Computed values

HSE gives AuAlS2 in #84 a calculated smallest direct gap of 4.789 eV, a shear modulus (Hill average) of 6.04 GPa, a Young's modulus (Hill average) of 14.45 GPa, an elastic constant C11 of 13.43 GPa, an elastic constant C12 of -3.78 GPa and an elastic constant C13 of 4.69 GPa.
GGA-PBEsol gives Fe6PtPd in #225 (+1% strain applied along the [001] axis) (remark: doubtful: the k-mesh, or the interpolation on it, may be too coarse) a magnetocrystalline anisotropy (positive for an easy axis) of -0.012 meV/atom and a magnetocrystalline anisotropy per volume (positive for an easy axis) of -0.157 MJ/m³.
SCAN+rVV10 predicts that Sc2Cr2CSi2 in C2/m has a calculated band gap of 0.0 eV.
BEEF-vdW gives TlCuSe in #194 a formation energy of -0.3 eV per atom. Experimentally, TlCuSe (P4/nmm) has a formation enthalpy of -81.37 kJ/mol, or -0.2811 eV/atom (298 K, EMF).
GGA-PBEsol predicts that V4Mo3Co2 in #164 (at a pressure of 8 GPa) has a volume of 13 Å³ per atom.
HSE gives RuCo2Ni2Si10 in #160 a calculated band gap of 0.0 eV.
DFT-LDA gives MnRuBr6 in C2/m a net magnetic moment of 0.7 μB per atom.
LAK predicts that SnSi5 in #156 (remark: doubtful: so small a gap may close between the k-points) has a calculated band gap of 0.1 eV.